Calculated properties

Formula; Case; Method; Remark; Distance of the departing oxygen atom from the attacked silicon atom [angstrom]; Separation between the Si under attack and the incoming molecule's N [angstrom]; Distance between the attacking molecule's nitrogen and the transferring hydrogen [angstrom]; Separation between the departing oxygen and the hydrogen being transferred [angstrom]
a-La2Si2O7; reaction Si-O + NH3 → Si-NH2 + H-O of one molecule with one Si-O bond, one 1.63 Å bond selected for a low-lying TS, attacked Si [4 O], leaving O [1 Si, 2 La], angles 100°, 130° to the bond, product; r2SCAN+rVV10; "a learned potential made the glass; other bonds change too"; 3.29; 1.74; 3.18; 0.98